Compound; Symmetry; Case; Functional; Remark; Result
alpha-gallium nitride; -; Rh incorporated on the Ga sublattice (Rh_{Ga}), total magnetization (μB): 1 for q = +1, 2 for q = 0; DD-r2SCAN; such values missed their lab check; "vertical emission energy for recombination of a conduction band electron with the defect in charge state +1 1.47 eV; vertical optical ionization energy, electron to the conduction band, initial charge state 0 2.70 eV; vertical emission energy for radiative hole capture at charge state 0 0.99 eV; vertical photoionization energy for hole emission from charge state +1 2.22 eV"
CpH on Mo(111); -; -; r2SCAN+rVV10//rev-vdW-DF2; the same calculation in rev-vdW-DF2 missed its lab check; "adsorption energy (negative values indicate binding) -2.59 eV; ΔEf [CH₄(g)/H₂(g) reference] 4.18 eV"
bare W(110) surface; -; ordered monolayer of the phosphonic acid C12H27O3P (R-PO(OH)2 → RPO3H* + ½ H2, R = dodecyl); rev-vdW-DF2; "not checked against measurements; a small difference, which magnifies errors"; "differential reaction energy per molecule from 3.54 to 4.04 molecules/nm² (negative = favorable) -4.0 eV; differential reaction energy per molecule from 4.04 to 4.72 molecules/nm² (negative = favorable) -4.8 eV"
P adatom on free-standing monolayer phosphorene; -; -; rev-vdW-DF2; not checked against measurements; "formation energy when neutral (from black P) 1.49 eV; formation energy when neutral (with P from the monolayer itself) 1.38 eV"
bare CoSi₂(111) slab whose topmost trilayer is Si–Co–Si; -; Si atom (bonded to 4 O, and to Co of the surface) of intact adsorbed Si(OEt)4, θ = 0.91 nm⁻²; RPBE ΔSCF on r2SCAN+rVV10 geometries; its lab check passed, but had no case like this; "binding energy of the Si 2p3/2 photoemission line (zero at the Fermi level, calibrated using one measured line) 102.24 eV; Si 2p3/2 chemical shift referenced to the substrate's own Si 2p3/2 line 2.74 eV"
gaseous Si(O)H(OH)⁺; -; doublet, cation of: hydrido(hydroxo)oxosilicon; ωB97X-D3(BJ); -; "shortest center-to-ligand Si-O distance 1.558 Å; maximum centre-to-ligand Si–O distance 1.623 Å; Si–H distance (center to ligand) 1.459 Å; narrowest H–Si–O angle 118 deg; largest hydrogen–silicon–oxygen bond angle 121 deg; bond angle ∠(O–Si–O) 122 deg"
the aqueous cleavage of the Si-O bond of Si(OH)2-O in the ring Si(OH)2O(Si(OH)2O) (a cluster model of strained SiO2) by water; -; 3 further explicit waters, in pure water, associative path; r2SCAN-D4/SMD//B3LYP-D4; "this method missed its lab check; in ωB97M-V/SMD it lies below a neighboring minimum, so is no barrier from that side"; "ΔG of TS2 vs. separated reactants (H transfer, 25 °C) -3.2 kJ mol⁻¹; ΔG(TS3, Si–O cleavage + H transfer) vs. separated reactants at 25 °C -0.4 kJ mol⁻¹"
2H-aluminum nitride; -; W incorporated on the Al sublattice (W_{Al}), most favourable atomic arrangement for each defect charge; HSE06 hybrid DFT; not checked against measurements; "hydrostatic strain-induced shift in formation energy for charge state q = +1 at ΔV/V = -1.5%, with EF at the valence band maximum 106 meV; hydrostatic strain-induced shift in formation energy for charge state q = +1 at ΔV/V = +1.5%, with EF at the valence band maximum -102 meV; strain-induced shift in formation energy under -2% in-plane biaxial strain on (001), q = +1, EF = E_VBM 211 meV; strain-induced shift in formation energy under +2% in-plane biaxial strain on (001), q = +1, EF = E_VBM -188 meV; ΔE_form (-1% strain, uniaxial stress ∥ [100], q = +1, EF at VBM, most stable orientation) 31 meV; ΔE_form (+1% strain, uniaxial stress ∥ [100], q = +1, EF at VBM, most stable orientation) -34 meV"
pristine RuAl (110) facet; -; "O atom (in CO; bonded to C; one of 2 alike) of reacted dicobalt hexacarbonyl tert-butylacetylene (split into C10H9Co2O4 (on Al and Ru), 2 × CO (on Ru) and H (on Ru)), θ = 1.00 nm⁻²"; RPBE ΔSCF on r2SCAN+rVV10 geometries; "not checked against measurements; other products may be lower"; core-level O 1s binding-energy shift (relative to O bonded to C in gaseous CCTBA, after adding the adsorbate-free surface's work function) -3.11 eV
Co(CH3CH(CH2)NC(CH3)NCH(CH3)CH3)(iPr-amd) adsorbed on Co/Si-terminated CoSi(100); -; iPr-amd: N,N'-diisopropylacetamidinate; RPBE//rev-vdW-DF2; the same calculation in rev-vdW-DF2 missed its lab check; E_form using solid Co and CH₄, NH₃ and H₂ gases as references 18.35 eV
gaseous CHClI; -; name: chloroiodomethyl radical; CCSD(T)//ωB97X-D3(BJ); not checked against measurements; "ionisation energy (vertical) 8.07 eV; vertical EA 0.65 eV; AEA 1.69 eV; anion VDE 2.62 eV"
Cu(110) surface carrying 1.4 adsorbed iodine atoms per nm², with no termination before adsorption; -; reaction I(g) → I(surface), simulation cell with a 0.72 nm² cross-section parallel to the surface; RPBE//r2SCAN+rVV10; r2SCAN+rVV10 missed its lab check; ΔEr averaged over coverage from 0 to this value -2.37 eV
α-cristobalite SiO₂(101) with a single-silanol density of 4.9 nm⁻²; -; "band of the Si-O stretch of O bonded to Hf and Si (mixed with the Hf-O stretch of O bonded to Hf and Si; one mode per cell) at the reacting site before the step Hf-O-H* + ZrCl4 → Hf-O-ZrCl3* + HCl (earlier: HfCl4 binds at O-H and loses Cl as HCl, then H2O replaces the grafted group's Cl with OH, releasing HCl (three times)), cell covering 1.6 square nanometres"; r2SCAN+rVV10; not checked against measurements; IIR per cell (E ⊥ surface) 440 km/mol
rhombohedral antimony(III) telluride; -; S incorporated on the Te sublattice (S_{Te}), Wyckoff position 6c, coordinated by 3 Sb at an average distance of 3.00 Å, most favourable growth conditions, Δμ_S = -0.53 eV and Δμ_Te = -0.22 eV relative to the elemental phases; r2SCAN+rVV10 with HSE06 band edges; "an unsure finite-size correction; not checked against measurements"; "defect formation energy of the 0 charge state for EF at the valence band edge 0.36 eV; defect formation energy with EF halfway between the VBM and CBM 0.36 eV"
clean amorphous InGaZnO₄; -; "surface Zn atom (bonded to 3 O; 1.4 Å below the adsorbate-free surface's top heavy atom) beside reacted H2O (split into OH (on Ga and In) and H (on O)), θ = 0.86 nm⁻²"; PBEsol ΔSCF on r2SCAN+rVV10 geometries; "its lab check passed, but had no case like this; one small patch, and a learned potential made the glass; other products may be lower"; Zn 2p3/2 chemical shift referenced to the substrate's own Zn 2p3/2 line 1.05 eV
diamond-cubic germanium; #227; substitutional Ca dopant (Ca_{Ge}), q = -2, Ca relaxed off-site to a vacancy–interstitial-like geometry, no electron–phonon scattering, defect density 1e20 cm⁻³; r2SCAN + T-matrix and Boltzmann transport; this method missed its lab check on dopants that give free carriers; "κL (300 K, defect mass perturbation only) 56.8 W m⁻¹ K⁻¹; κ_lat at 300 K with the defect modeled as a pure force-constant perturbation 24.0 W m⁻¹ K⁻¹"
rutile titanium dioxide; -; Cu incorporated on the Ti sublattice (Cu_{Ti}), charge -1, spin 1, about D2h symmetry, nucleus: Cu with 6 O at 1.99 Å, part of the defect and with the most spin; HSE06 hybrid DFT; not checked against measurements; "⁶³Cu quadrupole coupling constant CQ -19.8 MHz; EFG asymmetry parameter η 0.54"
CH₂C(CH₂)OH(ads) → CH₂C(CH₂)O(ads) + H(ads) on the Ir(111) surface; -; -; RPBE//rev-vdW-DF2; -; activation energy from the adsorbed reactant 0.58 eV
cubic Ru1 Ti1; #221; Cu incorporated on the Ru sublattice (Cu_{Ru}); r2SCAN meta-GGA; -; "q_Bader(Cu) -0.79 e; local magnetic moment on Cu 0.0 Bohr magnetons; relaxation volume -0.2 Å^3; minimum Cu-Ti distance 2.65 Å; minimum Cu-Ru distance 3.05 Å"
0.25 ML O(hcp)/Ru(0001) in the (2×2) phase; -; reaction H2 → H* + H* (with one H going to the surface's O), cell footprint 1.01 nm²; rev-vdW-DF2//r2SCAN+rVV10; r2SCAN+rVV10 missed its lab check on barriers; "activation energy from the adsorbed state 1.19 eV; apparent activation energy relative to the separated reactants 0.65 eV"
Zr(NMe2)4 adsorbed on Si(100)-(2×1), with one F on each dimer atom; -; coverage 0.85 per nm², reacted: split into ZrC4H12N2F2 (with F2 from the surface, unbound) and 2 × C2H6N (on Si), 2 Zr-N bonds opened; RPBE-D3//r2SCAN+rVV10; "not checked against measurements; other products may be lower"; reactive adsorption energy E_ads vs. gas-phase adsorbate (more negative = stronger binding) -2.13 eV
gaseous SiHCl2SiHI2; -; -; ωB97X-D3(BJ); -; magnitude of the dipole moment 0.48 D
gas-phase reaction [GaF3]2 → 2 GaF3; -; -; a collision-limit estimate on CCSD(T)//PBE0-D3(BJ); not checked against measurements; "log10(k∞,max/s⁻¹) at 200 °C -0.9; log10(k∞,max/s⁻¹) at 300 °C 2.4; log10(k∞,max/s⁻¹) at 400 °C 4.7"
an isolated pair of neutral Al and I atoms; -; lowest electronic state found, classical scattering by the repulsive part of the potential, by centre-of-mass energy; scalar-relativistic CCSD(T); "not checked against measurements; less sure, as one determinant describes the pair poorly"; "momentum-transfer cross section at 1000 eV 1.23 Å²; momentum-transfer cross section at 3000 eV 0.578 Å²"
C; Fd-3m; Cl on C's site, charge -1, 2 unpaired electrons; DFT (PBEsol); "from a small supercell, whose images affect the defect strongly; the force constants are rough"; "on-site force constant of Cl along the softest direction 17.3 eV/Å²; intermediate principal value of the onsite force-constant tensor Φii of the chlorine atom 23.6 eV/Å²; on-site force constant of Cl along the stiffest direction 26.4 eV/Å²"
2H-tungsten disulfide; -; Zr incorporated on the W sublattice (Zr_{W}), Δμi = 0 for all elements, relative to the elemental phases; HSE06 hybrid DFT; "a hybrid suits this metal reservoir poorly; not checked against measurements"; "defect formation energy with EF halfway between the VBM and CBM -1.46 eV; equilibrium charge state for a mid-gap Fermi level -2 e; defect formation energy of the 0 charge state for EF at the valence band edge -0.85 eV; defect formation energy of the -1 charge state for EF at the valence band edge -0.64 eV; defect formation energy of the -2 charge state for EF at the valence band edge 0.13 eV"
amorphous In-Ga oxide (In:Ga = 1:5); -; "O atom (bonded to 1 In and 2 Ga; 3.73 Å from the defect) at interstitial H (charge -1; as H on metal; nearest metals Ga at 1.5 Å, Ga at 2.8 Å, Ga at 3.1 Å, Ga at 3.3 Å and In at 3.4 Å)"; LAK on r2SCAN geometries; "such values missed their lab check; a learned potential made the glass; usually not the lowest form at this charge"; ¹⁷O quadrupole coupling constant (C_Q) 5.88 MHz
otherwise H-passivated Si(001)-2×1 surface; -; "reaction SiH2Cl2(g) → SiH2Cl* + Cl* (dissociative adsorption; SiH2Cl goes to the Si atom and Cl to the Ga atom) at the two atoms of one dimer (bare Si and bare Ga), cell cross-section 2.36 nm² parallel to the surface"; HSE06-D3(BJ)//r2SCAN+rVV10 with a ωB97M-V cluster correction; r2SCAN+rVV10 missed its lab check on barriers; "activation barrier relative to the adsorbed state 0.59 eV; TS energy vs. separated reactants 0.06 eV; reverse barrier 1.09 eV; Ea,overall (largest energy increase from any state to a later one) 0.59 eV"
reaction TiCl₄(gas) + 4 SiH₃N(CH₃)₂(gas) ⟶ TiSi₂(solid) + 4 CH₃NCH₂(gas) + 2 SiCl₂(gas) + 8 H₂(gas); -; -; ωB97M(2) with measured sublimation enthalpies and rev-vdW-DF2's formation energy of the solid; the same calculation in ωB97M-V missed its lab check; heat of reaction at 298 K (ΔH) 7.64 eV
isolated neutral V–Ru atom pair; -; state: lowest found, energy reference: free atoms; scalar-relativistic Hartree-Fock; not checked against measurements; "E_int at R = 1.2 Å 38.15 eV; E_int at R = 1.3 Å 23.00 eV; E_int at R = 1.4 Å 14.23 eV; E_int at R = 1.5 Å 9.440 eV; E_int at R = 1.6 Å 6.466 eV; E_int at R = 1.8 Å 3.242 eV"
V_O complex with 2 N replacing 2 neighboring O, near the a-Al₂O₃/a-InGaZnO₄ interface; -; at a depth of 0.4 Å in amorphous Al₂O₃ from interface 2; HISS; "one site in one model; a nearby site is lower; a lower state of another sort isn't counted; includes a wider rearrangement of the stack; an unsure charge correction; the same calculation in HSE06 missed its lab check"; thermodynamic transition level ε(+4/+3) relative to the valence band maximum of amorphous InGaZnO₄ 2.30 eV
gamma-zirconium monohydride; #131; r2SCAN lattice parameters and atomic positions; LAK; -; "Sharvin conductance per unit area through the (001) plane 0.695 ×10¹⁵ S/m²; Sharvin conductance per unit area through the (100) plane 0.361 ×10¹⁵ S/m²; Sharvin conductance per unit area through the (110) plane 0.365 ×10¹⁵ S/m²; Sharvin conductance per unit area through the (101) plane 0.510 ×10¹⁵ S/m²; Sharvin conductance per unit area through the (111) plane 0.461 ×10¹⁵ S/m²"